Simulation summary

With DFT (PBEsol), we obtain for InGaS3 in No. 140 a ρ of 4.724 g cm⁻³, an average nearest-neighbour interatomic distance of 2.444 Å, a lattice parameter a of 6.581 Å, a lattice parameter c of 9.114 Å and an average S-site bond length (first coordination sphere) of 2.540 Å.
With DFT (PBEsol), we obtain for GdScIr4 in F-43m a ρ of 15.74 g cm⁻³, an average nearest-neighbour interatomic distance of 2.773 Å, a lattice parameter a of 7.427 Å and a ⟨d⟩ from the Gd site to its 16 NNs of 3.114 Å.
Calculations on ordered CuAl0.5In0.5Te2 in No. 82 with DFT (r2SCAN) yield a ρ of 5.611 g cm⁻³, an average nearest-neighbour interatomic distance of 2.619 Å, a lattice parameter a of 6.138 Å, a lattice parameter c of 12.24 Å and a ⟨d⟩ from the Cu site to its 4 NNs of 2.587 Å.
Calculations on ScBN2 in No. 187 with rev-vdW-DF2 yield a ρ of 3.175 g cm⁻³, an average nearest-neighbour interatomic distance of 1.857 Å, a lattice parameter a of 3.216 Å, a lattice parameter c of 4.891 Å and a ⟨d⟩ from the Sc site to its 3 NNs of 1.857 Å.
Calculations on ordered Sc0.25Ga0.75N in No. 221 (+1% isotropic strain within the (110) plane) with DFT (PBEsol) yield a ρ of 6.347 g cm⁻³, an average nearest-neighbour interatomic distance of 2.159 Å, a minimum first-shell distance around Sc of 2.159 Å, a longest Sc bond length in the first coordination shell of 2.175 Å and a relative change in the (110) interplanar spacing of -0.502 %.
Calculations on ordered Si0.75Ge0.25O2 in No. 3 with DFT (PBEsol) yield a ρ of 4.905 g cm⁻³, an average nearest-neighbour interatomic distance of 1.773 Å, a lattice parameter a of 4.137 Å, a unit-cell parameter b of 5.110 Å, a lattice parameter c of 4.563 Å and a conventional-cell β of 90.69 deg.
With DFT (PBE), we obtain for SiIn in No. 119 a ρ of 5.487 g cm⁻³, an average nearest-neighbour interatomic distance of 2.794 Å, a lattice parameter a of 5.385 Å, a lattice parameter c of 2.983 Å and a ⟨d⟩ from the In site to its 6 NNs of 2.857 Å.
In experiments on AlCu (body-centered orthorhombic), the density is 5.13 g/cm³. With DFT (PBEsol), we obtain for AlCu in No. 166 a ρ of 5.614 g cm⁻³, an average nearest-neighbour interatomic distance of 2.586 Å, a lattice parameter a of 2.753 Å, a lattice parameter c of 12.24 Å and a ⟨d⟩ from the Al site to its 12 NNs of 2.670 Å.